{"formula": "TaMn2 Laves phase", "xc": "r2SCAN", "orbital-resolved DOS at EF for Ta 5d (eV⁻¹ per Ta atom)": 0.91, "orbital-resolved DOS at EF for Mn 3d (eV⁻¹ per Mn atom)": 0.59}
{"formula": "Rh8Ir", "sg": "I4/mmm", "xc": "r2SCAN", "Rh–Rh nearest-neighbor distance [angstrom]": 2.67, "minimum Rh–Ir interatomic distance [angstrom]": 2.68}
{"formula": "Ca2ScIr4Ge3", "sg": "P-4m2", "xc": "r2SCAN", "perceptual lightness L*": 74, "CIELAB a*": 2, "CIE 1976 b* coordinate": 0.00, "metric chroma C*ab": 2}
{"formula": "Hf4ZrCu", "sg": "P4/mmm", "xc": "r2SCAN", "electronic DOS at the Fermi energy [per eV per atom]": 0.95}